crystal & symmetry & system & functional & remark & result \\
\hline
orthorhombic UNa2TeO7 & Ama2 & electron carriers & r²SCAN + spin-orbit coupling & The electrons are so heavy that they may hop rather than move in bands, which the calculation assumes & Seebeck coefficient at 900 K (doping 1e+18 per cm³) -830 μV/K; Seebeck coefficient at 900 K (doping 1e+19 per cm³) -634 μV/K; Seebeck coefficient at 900 K (doping 1e+20 per cm³) -435 μV/K; Seebeck coefficient at 900 K (doping 1e+21 per cm³) -236 μV/K \\
Ba2Cu2TeSF2 & P4mm & - & r²SCAN + spin-orbit coupling & - & undoped Seebeck coefficient (900 K) -355 μV/K \\
monoclinic FePS & P21/c & - & r²SCAN & - & electronic permittivity 19.4; ionic permittivity 8.79; refractive index 4.40; birefringence 0.192; reflectance below the gap 0.397; electronic polarisability 8.01 Å³ per formula unit \\
gupeiite (Fe3Si) & - & - & r²SCAN & - & rms displacement along one axis at 0 K (Fe) 0.040 Å; rms displacement along one axis at 0 K (Si) 0.052 Å \\
monoclinic NbSnF7 & P21/m & positive charge carriers (holes) & HSE06 + spin-orbit coupling & - & Seebeck coefficient at 300 K (doping 1e+18 per cm³) 746 μV/K; Seebeck coefficient at 300 K (doping 1e+19 per cm³) 548 μV/K; Seebeck coefficient at 300 K (doping 1e+20 per cm³) 350 μV/K; Seebeck coefficient at 300 K (doping 1e+21 per cm³) 155 μV/K \\
triclinic MoSb2O6 & P-1 & - & r²SCAN + spin-orbit coupling & - & undoped Seebeck coefficient (900 K) -288 μV/K \\
tetragonal Ba4KSb3O & I4/mcm & temp. 600 K & r²SCAN+rVV10 & - & frequency below which heat is carried (50%) 27 cm-1; frequency below which heat is carried (90%) 90 cm-1 \\
rhombohedral KH3F4 & R-3c & - & r²SCAN & - & mean phonon frequency (K) 122 cm-1; mean phonon frequency (H) 1562 cm-1; mean phonon frequency (F) 227 cm-1 \\